DFT results

Compound; Space group; Case; Theory; Remark; γ_surf [J m-2]
Sr7Ca3; P-1; (100) surface, 11.1 Å film; r²SCAN; -; 0.5
Sc2ZrIn (100) surface; I-4m2, tetragonal; 4.3 Å film; DFT-LDA; doubtful: it includes the strain energy of another functional's geometry; 1.5
PdZrAs2 (100) surface; P4/nmm, tetragonal; 5.8 Å film; optB88-vdW; doubtful: it includes the strain energy of another functional's geometry; 1.3
Sc4SbBi3 (010) surface; P2/c, monoclinic; 8.3 Å film; GGA-PBEsol; -; 1.0
ScInTe2 (11-20) surface; R-3m, rhombohedral; 10.4 Å film; GGA-PBEsol; -; 0.5
Sc2Hf3N4 (10-11) surface; P-3m1, trigonal; 8.1 Å film; PET-OMAD-S (machine-learned potential); -; 2.3
Y2Pt2In (100) surface; P4/mbm, tetragonal; 3.8 Å film; r²SCAN; -; 1.4
Pd2In (010) surface; Pnma, orthorhombic; 6.3 Å film; r²SCAN; -; 1.3
YScSn (001) surface; P4/nmm, tetragonal; 8.1 Å film; SevenNet-0 (machine-learned potential); -; 0.7
InAlP2; I-42d; (110) surface, 8.0 Å film; r²SCAN+D3(BJ); doubtful: it includes the strain energy of another functional's geometry; 1.0
CdGeN2 (110) surface; I-42d, tetragonal; 8.6 Å film; PBEsol+D3(BJ); doubtful: it includes the strain energy of another functional's geometry; 2.0
VNiGe; P21/m; (010) surface, 12.1 Å film; GGA-PBEsol; -; 2.2